SnPdPtMg [#47] / r2SCAN / ΔH_f: -0.6 eV per atom
Pd2TiZrSi4 [#99] / PET-OMAD-S (machine-learned potential) / ΔH_f: -0.7 eV per atom
CdBe2S2Se [#36] / PBEsol / ε(0): 10
PtKF6 [#148] / r2SCAN / DOS near E_F (about ±0.2 eV): 1.287 states/eV per atom